Computed values

According to rev-vdW-DF2, TaCl5 adsorbate on a clean CoSi2(111) substrate ending in a Si/Co/Si trilayer (coverage 0.91 per nm², reacted: split into TaCl3 (on Co and Si), Cl (on Si) and Cl (on Co and Si), 2 Ta-Cl bonds opened) (remark: not checked against measurements; other products may be lower) has a reactive adsorption energy E_ads vs. gas-phase adsorbate (more negative = stronger binding) of -1.49 eV. According to r²SCAN, interstitial O in α-quartz SiO2 [P3221] (charge 0) has an average net Bader charge of 3 oxygen atoms at a distance of 3.0 Å from the defect centre of -1.61 e, a Bader atomic charge at a single O site (distance to defect centre: 3.1 Å) of -1.62 e, a Bader atomic charge at a single O site (distance to defect centre: 3.3 Å) of -1.61 e, a Bader atomic charge at a single O site (distance to defect centre: 3.4 Å) of -1.61 e, a Bader atomic charge at a single Si site (distance to defect centre: 3.4 Å) of 3.23 e and a Bader atomic charge at a single O site (distance to defect centre: 3.5 Å) of -1.62 e. According to PBEsol + Landauer transport, the fcc Ir(111) / L10 TiAl(101) junction (listed from the bottom up, matched at 4:2 surface cells, strained by up to 2.5%, close-packed rows parallel) (remark: the same calculation in r2SCAN missed its lab check on sharp joins of pure metals; an idealized interface; its magnetic state is unsure) has a specific resistance (resistance × area) of 1.12 fΩ m², a mean electron reflection probability for incidence from the lower Ir of 72.5 %, a mean R for electrons entering the interface from the upper TiAl of 42.0 % and a specific Landauer conductance (per unit area) of 0.5093 ×10¹⁵ S/m². According to r2SCAN on r2SCAN+rVV10 geometries, one He atom in vitreous ZrO2 (diffusion bottleneck of a single cell, in an Zr4O4 ring, centered 0.52 Å from the closest atom of the guest-free glass, closest contact d(He–O) = 2.23 Å) (remark: not checked against measurements; a learned potential made the glass; bonds of the glass change) has a permeation barrier (highest point on the lowest-barrier path through the glass, relative to the free gas) of 2.02 eV and an energy barrier for diffusion along the easiest path through the glass (highest point minus lowest-energy site) of 1.76 eV. At the RPBE//rev-vdW-DF2 level, Hf2Zn [I4/mmm] (remark: not checked against measurements) shows a harmonic-level free energy change on formation from the elements at 200 °C of -0.162 eV per atom, a harmonic-level free energy change on formation from the elements at 300 °C of -0.160 eV per atom and a harmonic-level free energy change on formation from the elements at 400 °C of -0.158 eV per atom. At the optB88-vdW//r2SCAN+rVV10 level, MoOCl4 adsorbed on a full inhibitor layer of pyridine (bound by pyridine → C5H4N* + ½ H2; 4.6 per nm²) on pristine Mo(110) (1.54 nm² surface unit cell) (remark: not checked against measurements; the adsorbed precursor is ionized, so this holds only at about one per cell) shows an E_ads of the molecule (negative = bound) of -2.68 eV. At the r²SCAN level, Nb_Cu at the (111) CTB in Cu [Fm-3m] (remark: this method missed its lab check) shows a Δγ per 1% of sites (dilute random solution estimate) of 1.5 mJ/m². According to r2SCAN+rVV10, ZrO2 (polar orthorhombic Pca2₁) doped with Gd on 6.25% of the cation sublattice and charge-balanced by vacancies on 1.56% of O sites (uniform switching with polar-spacer interchange, (111) film, ε_biax = 0%, one quasirandom Zr30Gd2O63 cell) has an average anion displacement during polarization switching, measured against the cations of 0.525 Å and a path-averaged effective charge of an anion of -1.99 e.